DFT results

At the r2SCAN+rVV10 level, one Fe atom on free-standing graphene with a four-atom vacancy (one C plus its three nearest neighbours removed) whose 6 rim atoms each carry one H (remark: this method missed its lab check) shows an E_TS (through-sheet penetration, free atom = 0) of -1.13 eV and an energy relative to an adatom on the pristine sheet at the transition state for passing through of -0.47 eV. According to r2SCAN+rVV10, one Pb atom on free-standing pristine monolayer InSe (remark: this method missed its lab check) has an E_TS (through-sheet penetration, free atom = 0) of 0.40 eV.